Formula, Space group, Functional, Remark, Result
Sr7Pa4ZrF44, P1, r²SCAN, the magnetic order is undecided, max. atomic moment 0.61 μB; Js 0.03 T; FM stabilisation energy against the most favourable competing order 0.0 meV per magnetic atom
PrEu, P6̄m2, r²SCAN, 4f moments left out, max. atomic moment 7.30 μB; Js 0.00 T; abs((N_↑ − N_↓)/(N_↑ + N_↓)) at EF 0.00 %; FM stabilisation energy against the most favourable competing order -17 meV per magnetic atom
ScMo₂O₆, P2₁/c, r2SCAN+rVV10, -, max. atomic moment 0.12 μB; Js 0.06 T; abs((N_↑ − N_↓)/(N_↑ + N_↓)) at EF 3 %
TaIr₃Al₂, P3̄m1, r²SCAN, -, max. atomic moment 0.58 μB; Js 0.26 T; abs((N_↑ − N_↓)/(N_↑ + N_↓)) at EF 81 %; FM stabilisation energy against the most favourable competing order 24 meV per magnetic atom
YScZn, P4/nmm, r²SCAN, -, max. atomic moment 0.34 μB; Js 0.07 T; abs((N_↑ − N_↓)/(N_↑ + N_↓)) at EF 7 %; FM stabilisation energy against the most favourable competing order 6 meV per magnetic atom
urusovite (CuAlO(AsO₄)), -, r²SCAN, -, max. atomic moment 0.70 μB; Js 0.00 T; FM stabilisation energy against the most favourable competing order -21 meV per magnetic atom
Co₆Si₂B, Imm2, r²SCAN, -, max. atomic moment 1.59 μB; Js 0.87 T; abs((N_↑ − N_↓)/(N_↑ + N_↓)) at EF 56 %; FM stabilisation energy against the most favourable competing order 4.1 meV per magnetic atom
MnGa₇Ta₈F₄₈, P1, r²SCAN, the magnetic order is undecided, max. atomic moment 4.32 μB; Js 0.07 T; FM stabilisation energy against the most favourable competing order 0.0 meV per magnetic atom
Ba₁₆Hf₇MoO₃₂, P4/mmm, PBE0, the magnetic order is undecided, max. atomic moment 1.05 μB; Js 0.03 T
Y₄UPd₁₅, P4/mmm, r²SCAN, the magnetic order is undecided, max. atomic moment 1.84 μB; Js 0.07 T; abs((N_↑ − N_↓)/(N_↑ + N_↓)) at EF 25 %
Y₅In₂O, Pnma, r2SCAN+rVV10, the magnetic order is undecided, max. atomic moment 0.09 μB; Js 0.06 T; abs((N_↑ − N_↓)/(N_↑ + N_↓)) at EF 2 %
Ce2NBr, P63/mmc, r²SCAN, -, max. atomic moment 0.90 μB; Js 0.00 T; abs((N_↑ − N_↓)/(N_↑ + N_↓)) at EF 0.00 %; FM stabilisation energy against the most favourable competing order -11 meV per magnetic atom
Ce2Ni2Zn, Immm, r²SCAN, -, max. atomic moment 0.63 μB; Js 0.00 T; abs((N_↑ − N_↓)/(N_↑ + N_↓)) at EF 0.00 %; FM stabilisation energy against the most favourable competing order -10 meV per magnetic atom
FePd₆In, P4/mmm, r²SCAN, -, max. atomic moment 3.58 μB; Js 0.44 T; abs((N_↑ − N_↓)/(N_↑ + N_↓)) at EF 29 %; FM stabilisation energy against the most favourable competing order 38 meV per magnetic atom
CrOF, Pmmn, r2SCAN+U+rVV10, -, max. atomic moment 2.45 μB; Js 0.00 T; FM stabilisation energy against the most favourable competing order -1 meV per magnetic atom
KBa, R3̄m, r²SCAN, -, max. atomic moment 0.06 μB; Js 0.00 T; abs((N_↑ − N_↓)/(N_↑ + N_↓)) at EF 0.00 %; FM stabilisation energy against the most favourable competing order -13 meV per magnetic atom